the dissociation of adsorbed CHCHO into adsorbed CHCO and H on Cu(111) was studied in r²SCAN+rVV10//rev-vdW-DF2 (remark: the same calculation in rev-vdW-DF2 missed its lab check), where its activation barrier from the adsorbed reactant equals 1.04 eV.

Within optB88-vdW//rev-vdW-DF2, the surface reaction Hf(NH)Cl4(ads) + H(ads) → Hf(NH)Cl3(ads) + HCl(ads) on Hf/N-terminated HfN(100) (remark: the same calculation in rev-vdW-DF2 missed its lab check; the program warned about an electronic state; only an estimate, as no saddle converged; a reactant or product has no intact minimum) is found to have an activation barrier from the separately adsorbed reactants of 2.87 eV.

Within r²SCAN on HSE06 geometries, a Ga atom occupying a Sn lattice site in tetragonal rutile SnO2 (charge 0, spin 1/2, about C2v symmetry, nucleus: Sn with 6 O at 2.02 to 2.19 Å, 2.19 Å from the atom with the most spin, mean of 2 alike) is found to have a net spin on the atom (in its Voronoi cell) of -0.007 electrons.

Within rev-vdW-DF2//r²SCAN+rVV10, the reaction Zn-O-H* + HfCl4 → Zn-O-HfCl3* + HCl (next cycle's ligand exchange; following O-H* + ZnMe2 → O-ZnMe* + CH4 and then O-ZnMe* + H2O → O-Zn(OH)* + CH4; the grafted Zn is bonded to one O and one OH of the surface) on alpha-cristobalite SiO2 (101) surface, single silanol coverage 4.9 /nm² (1.63 nm² cell) (remark: not checked against measurements) is found to have an adsorption energy before reaction (negative if bound) of -1.68 eV, a reaction energy (from the separated reactants to the separated products) of -0.22 eV, a reaction energy (from the separated reactants to the adsorbed products, before desorption) of -0.52 eV and a desorption energy of the gaseous product of 0.30 eV.

Within RPBE ΔSCF on r²SCAN+rVV10 geometries, an I atom (bonded to Si) of intact adsorbed SiH2I2 on Ru(0001), with a quarter layer of O in hcp hollows (2×2) (coverage 0.99 per nm²) (remark: its lab check passed, but had no case like this; at best metastable, as a reacted form is lower; a charge-transfer final state, so the main line may lie higher) is found to have a core-level I 3d5/2 binding energy (from the Fermi level, calibrated to one measured line) of 618.78 eV.

Within r²SCAN+rVV10, one H2O molecule in a-SiC:H with 42 at.% H (modeled as Si40C44H60) (at one cell's lowest site, centred 2.37 Å from the nearest atom of the undisturbed glass, closest contact H to H 1.56 Å) (remark: not checked against measurements; the glass is a bond-switching model) is found to have a solution energy (from the free gas, negative if bound) of -0.52 eV and a zero-point correction to the solution energy of 0.07 eV.

The band of the C-C stretch of CH3 bonded to C (mixed with the rock of CH3 bonded to C; one mode per cell) at the reacting site after the step N-H* + Hf(NEtMe)4 → N-Hf(NEtMe)3* + HNEtMe on β-Si3N4(0001) with NH2 and NH coverages of 6.0 and 6.0 nm⁻² (1.5 nm² cell) was studied in DFT (PBEsol) (remark: not checked against measurements; the product may have lower forms), where its infrared intensity (per cell, field normal to the surface) equals 0.4 km/mol.

Within r2SCAN meta-GGA, a Zn atom (bonded to 5 O; 3.86 Å from the defect) at an O vacancy holding two H (charge +2; as one H on metal and a hydroxyl; the missing O was bonded to 2 In and 2 Ga; nearest metals Ga at 1.8 Å, In at 2.0 Å, Ga at 2.4 Å, In at 2.6 Å and In at 3.7 Å) in amorphous InGaZnO4 (cooled at 270 K/ps) (remark: such values missed their lab check; a learned potential made the glass; the sign means little, as η is near 1) is found to have a quadrupole coupling C_Q of ⁶⁷Zn of -12.8 MHz and a field-gradient asymmetry η of 0.96.

Within r²SCAN+rVV10, the reaction AlI* + F* + HI(g) → AlI2* + HF(g) at a top Al atom (originally bonded to 2 O and 2 F) on amorphous Al2O3 (7.2 F nm⁻²) (1.11 nm² cell) (remark: not checked against measurements; a state may be metastable; one patch of a glass that a learned potential made; the surface is metastable, as it has a lower form) is found to have a reaction energy of the ligand's uptake of 0.54 eV.

Within rev-vdW-DF2//r²SCAN+rVV10, the reaction I* + H* → HI(g) (recombinative desorption) at two neighbouring top atoms (Si-I and Si-H) on Si(111) surface with all other surface sites capped by H (1.15 nm² cell) (remark: r2SCAN+rVV10 missed its lab check on barriers; no saddle was found) is found to have an activation barrier of 3.29 eV.

Within B2GP-PLYP-D3(BJ)//ωB97X-D3(BJ), the gas-phase dissociative ionization e⁻ + WOF4(OMe2) → WF4(OMe2)⁺ + O + 2 e⁻ (remark: not checked against measurements) is found to have a thermochemical threshold energy at 0 K of 14.76 eV.

Within harmonic transition-state theory on rev-vdW-DF2, CH2NH(ads) → CH2N(ads) + H(ads) on Si-terminated tetragonal MoSi2(112) (remark: this method missed its lab check on barriers) is found to have a log10 of the forward rate constant in s⁻¹ (200 °C) of 1.6, a log10 of the forward rate constant in s⁻¹ (300 °C) of 3.5, a log10 of the forward rate constant in s⁻¹ (400 °C) of 4.9, a log10 of the backward rate constant in s⁻¹ (300 °C, per site at unit coverages) of 1.4 and a log10 of the reaction probability per collision from the gas (300 °C) of -0.1.

Within harmonic transition-state theory on rev-vdW-DF2, NH3* + Br* → NH2* + HBr* on the N-terminated ε-TaN(10-11) surface (remark: this method missed its lab check on barriers; probably too high; only an estimate, as no saddle converged) is found to have a log10 of the forward rate constant in s⁻¹ (200 °C, per site at unit coverages) of -5.9, a log10 of the forward rate constant in s⁻¹ (300 °C, per site at unit coverages) of -2.4, a log10 of the forward rate constant in s⁻¹ (400 °C, per site at unit coverages) of 0.1 and a log10 of the backward rate constant in s⁻¹ (300 °C, per site at unit coverages) of 10.0.

Within transition-state theory on optB88-vdW//r²SCAN+rVV10, the reaction [C2H3O2]* + HfCp2Me2 → Me* + [C2H3O2]Hf(C5H5)2Me* (HfCp2Me2 = bis(cyclopentadienyl)dimethylhafnium) at a full inhibitor layer of acetic acid (bound by AcOH → C2H3O2* + ½ H2; 7.4 per nm²), less one molecule per cell, on bare W(110) (1.48 nm² cell, gas at 10 Pa) (remark: not checked against measurements; from a constrained structure, not a true saddle; with estimated vibrations) is found to have a Arrhenius activation energy of the reaction from the adsorbed state (250 °C) of 3.80 eV, a log10 of the rate constant of the reaction from the adsorbed state in s⁻¹ (250 °C) of -26.6 and a log10 of the reaction probability per collision (250 °C) of -39.6.

Within r²SCAN + Boltzmann transport, bcc Mo(100) roughened by a half-monolayer strip of its own atoms between two straight steps (steps about 12.6 Å apart, 79 Å² surface cell) (remark: this method missed its lab check; the bare face reconstructs in a wider cell) is found to have a diffuseness 1 - p of electron scattering (share of drift momentum lost, 0 if specular) of 0.790, an added resistivity times thickness per surface of a thick film (averaged over current directions) of 10.10 μΩ cm nm, an added resistivity times thickness per surface of a thick film (current along [001], parallel to the steps) of 9.83 μΩ cm nm and an added resistivity times thickness per surface of a thick film (current along [010], across the steps) of 10.37 μΩ cm nm.

P on Se's site in free-standing monolayer 1T-ZrSe2 was studied in r²SCAN+rVV10 + SOC (remark: a shallow level, mostly set by the cell's size; depends on the cell's size; one charge is never the lowest in HSE06 (negative U); such values missed their lab check), where its transition level above valence band (0/-1) equals 0.16 eV, its transition level below conduction band (0/-1) equals 0.53 eV and its transition level relative to the vacuum level (0/-1) equals -5.67 eV.

Within r²SCAN+rVV10, one He atom in GeS2 in non-crystalline form (at one cell's lowest site, centred 3.34 Å from the nearest atom of the undisturbed glass, closest contact He to Ge 3.36 Å, at rest) (remark: a learned potential made the glass) is found to have a Bader charge of He of -0.02 e, a largest displacement of an atom of the glass of 0.04 Å and a strain energy of the glass of 0.00 eV.

Within ωB97M-V//ωB97X-D3(BJ), the reactant complex of the gas-phase ligand exchange YCl3 + Si2H6 → YHCl2 + SiH3SiH2Cl (singlet) (remark: not checked against measurements) is found to have an enthalpy at 298 K relative to the separated reactants of -47.4 kJ/mol.

an O vacancy near the interface of SiO2 on the polar faces of 4H-SiC (2.5 Å into the amorphous SiO2 from interface 2, the C face, (000-1), of 4H-SiC against SiO2, at a site bonded to 2 Si) was studied in HSE06 hybrid DFT (remark: one site in one model; one charge is only metastable; this method missed its lab check; includes rebonding), where its vertical level above valence band of 4H-SiC (charge +1 to 0) equals 1.93 eV, its relaxation energy after the vertical transition (charge +1 to 0) equals 2.00 eV and its mass-weighted displacement ΔQ between the charge states (+1/0) equals 5.1 amu^½ Å.

Within r²SCAN ΔSCF on r²SCAN+rVV10 geometries, a C atom (in C3H7Cl2Si; bonded to 3 H and C) of the adsorbed product of the step O-H* + Si(nPr)Cl3 → O-Si(nPr)Cl2* + HCl on OH-terminated m-HfO2(-111) (terminal OH: 2.3 nm⁻², bridging OH: 2.3 nm⁻²) (coverage 0.76 per nm²) (remark: its lab check passed, but had no case like this; the product may have lower forms) is found to have a core-level C 1s binding energy (from the vacuum level of the adsorbate-free surface, calibrated to one measured line) of 289.44 eV.

Within harmonic transition-state theory on r²SCAN+rVV10//rev-vdW-DF2, the reaction Al(CH3CH(CH2)CH3)2(CH3)* → Al(CH3CH(CH2)CH3)2* + CH3* on Al-terminated γ-TiAl(110) (remark: the same calculation in rev-vdW-DF2 missed its lab check on barriers; the slab's lower magnetic state isn't used) is found to have a log10 of the forward rate constant in s⁻¹ (200 °C) of 12.6, a log10 of the forward rate constant in s⁻¹ (300 °C) of 12.6, a log10 of the forward rate constant in s⁻¹ (400 °C) of 12.6, a log10 of the backward rate constant in s⁻¹ (300 °C, per site at unit coverages) of 10.7 and a log10 of the reaction probability per collision from the gas (300 °C) of 0.0.

Within rev-vdW-DF2//r²SCAN+rVV10, the reaction AlBr2* + F* + SiBr4(g) → AlBr3* + SiFBr3(g) at the added Al atom (originally bonded to 5 F) on (01-12) face of α-AlF3 after addition of one AlF3 formula unit (1.92 nm² cell) (remark: not checked against measurements; a state may be metastable) is found to have a reaction energy of the ligand's uptake of 0.01 eV.

α-PbO2-type TiO2 with 3 Ge for Ti in 8 formula units (one quasi-random cell, stress-free) was studied in r²SCAN+rVV10 (remark: this method missed its lab check; these methods wrongly put other TiO2 phases below rutile; the α-PbO2-type cell's phonons weren't tested), where its energy relative to the rutile phase equals -7.8 meV per formula unit.

the gas-phase dissociation Hf(NMe2)3(OiPr)⁺ → Hf(NMe2)3 + OiPr⁺ (rearranged) was studied in ωB97M-V//ωB97X-D3(BJ) (remark: not checked against measurements), where its dissociation energy at 0 K equals 4.00 eV.